Simulation summary

BaPt5 (P6/mmm), Ag substituting for Pt (6-fold site), 3.33% Ag / r²SCAN / lattice parameter along the a axis 5.582 Å / cell parameter along the c axis 4.328 Å / average distance from the dopant site to its 6 nearest neighbors 2.742 Å / per-atom volume change ΔV/V0 0.300 %
GeSi2 (P3m1) / LDA / lattice parameter along the a axis 3.873 Å / cell parameter along the c axis 18.96 Å
HfTiS2Se2 (P-3m1), Br substituting for S, 25% Br / PBE+D3(BJ) / lattice parameter along the a axis 3.567 Å / cell parameter along the c axis 11.81 Å / average distance from the dopant site to its 3 nearest neighbors 2.666 Å / per-atom volume change ΔV/V0 3.679 %
Heusler MnNi2Sb (Fm-3m), Ge incorporated on the Sb sublattice, 1 in 8 / PBEsol / lattice parameter along the a axis 5.938 Å / average distance from the dopant site to its 8 nearest neighbors 2.446 Å / per-atom volume change ΔV/V0 -1.534 %
Hf2S (Cmcm), Br incorporated on the S sublattice, under -0.75% of biaxial strain in the (11-20) plane, 1 in 8 / PBE / lattice parameter along the a axis 3.422 Å / b lattice parameter 5.814 Å / cell parameter along the c axis 11.70 Å / average distance from the dopant site to its 6 nearest neighbors 2.720 Å / per-atom volume change ΔV/V0 0.460 %
Al2InN3 (P-3m1) / PBE / lattice parameter along the a axis 3.028 Å / cell parameter along the c axis 7.517 Å / density ρ 5.864 g/cm3 / average nearest-neighbor distance ⟨dNN⟩ 2.114 Å / shortest interatomic distance d_min 2.073 Å
Al7P2As2Sb3 (Cm) / PBEsol / lattice parameter along the a axis 7.131 Å / b lattice parameter 4.117 Å / cell parameter along the c axis 23.76 Å
YHfZr2 (P3m1) / PBE / lattice parameter along the a axis 3.306 Å / cell parameter along the c axis 31.63 Å